Calculated properties

With r2SCAN meta-GGA, we obtain for a random substitutional alloy of Cd₀.₈₉₃Mg₀.₁₀₇SiAs₂ (I4̄2d, no. 122) an avg. NN spacing (Cd–As) of 2.65 Å and an avg. NN spacing (Mg–As) of 2.61 Å. Calculations on a random alloy of Cd0.114Zn0.886Se (F-43m) with r²SCAN+rVV10 yield an avg. NN spacing (Cd–Se) of 2.61 Å and an avg. NN spacing (Zn–Se) of 2.45 Å. Calculations on a random substitutional alloy of SrZr₀.₆₂₅Hf₀.₃₇₅O₃ (Pnma, no. 62) with r2SCAN meta-GGA yield an avg. NN spacing (Zr–O) of 2.10 Å and an avg. NN spacing (Hf–O) of 2.09 Å. With r²SCAN+U, we obtain for a random substitutional alloy of Ni₀.₇₅Mg₀.₂₅PdF₆ (R3̄, no. 148) an avg. NN spacing (Ni–F) of 1.99 Å and an avg. NN spacing (Mg–F) of 1.99 Å. With r²SCAN+rVV10, we obtain for a random alloy of CdGe0.75Si0.25As2 (I-42d) an avg. NN spacing (Ge–As) of 2.43 Å and an avg. NN spacing (Si–As) of 2.36 Å. With r2SCAN meta-GGA, we obtain for a random alloy of Zr0.75Sc0.25Ge2 (Cmcm) an avg. NN spacing (Zr–Ge) of 2.90 Å and an avg. NN spacing (Sc–Ge) of 2.89 Å. With r2SCAN meta-GGA, we obtain for a random substitutional alloy of Ga₀.₇₃₃Mo₀.₂₆₇As (F4̄3m, no. 216) an avg. NN spacing (Ga–As) of 2.46 Å and an avg. NN spacing (Mo–As) of 2.50 Å. Calculations on a random alloy of W0.476Mo0.524Si2 (I4/mmm) with r2SCAN meta-GGA yield an avg. NN spacing (W–Si) of 2.61 Å and an avg. NN spacing (Mo–Si) of 2.61 Å. With r2SCAN meta-GGA, we obtain for a random substitutional alloy of IrAs₀.₇₅Sb₂.₂₅ (Im3̄, no. 204) an avg. NN spacing (Ir–As) of 2.52 Å, an avg. NN spacing (Ir–Sb) of 2.62 Å, a ⟨d_NN(As–As)⟩ of 2.75 Å, an avg. NN spacing (As–Sb) of 2.78 Å and a ⟨d_NN(Sb–Sb)⟩ of 2.88 Å. With r2SCAN meta-GGA, we obtain for a random substitutional alloy of Sc₀.₃₅In₀.₆₅NbO₄ (P2/c, no. 13) an avg. NN spacing (Sc–O) of 2.13 Å and an avg. NN spacing (In–O) of 2.17 Å. With r²SCAN+rVV10, we obtain for a random substitutional alloy of Sn₀.₈₅₇Mo₀.₁₄₃S₂ (P3̄m1, no. 164) an avg. NN spacing (Sn–S) of 2.57 Å and an avg. NN spacing (Mo–S) of 2.46 Å. With r²SCAN+rVV10, we obtain for a random substitutional alloy of MgTeSe (50% Se) (P6₃mc, no. 186) an avg. NN spacing (Mg–Te) of 2.77 Å and an avg. NN spacing (Mg–Se) of 2.59 Å. Calculations on a random substitutional alloy of Sr₄Ir₀.₅Pd₀.₅O₆ (R3̄c, no. 167) with r2SCAN meta-GGA yield an avg. NN spacing (Ir–O) of 2.06 Å and an avg. NN spacing (Pd–O) of 2.06 Å. Calculations on a random substitutional alloy of Gd₀.₃₇₅Y₀.₆₂₅NbO₄ (C2/c, no. 15) with r2SCAN meta-GGA yield an avg. NN spacing (Gd–O) of 2.39 Å and an avg. NN spacing (Y–O) of 2.36 Å. With r2SCAN meta-GGA, we obtain for a random alloy of Zn0.75Mg0.25GeO3 (R-3) an avg. NN spacing (Zn–O) of 2.14 Å and an avg. NN spacing (Mg–O) of 2.11 Å. Calculations on a random substitutional alloy of Zn(In₀.₂₅Al₀.₇₅)₂Te₄ (I4̄, no. 82) with r²SCAN+rVV10 yield an avg. NN spacing (In–Te) of 2.79 Å and an avg. NN spacing (Al–Te) of 2.64 Å.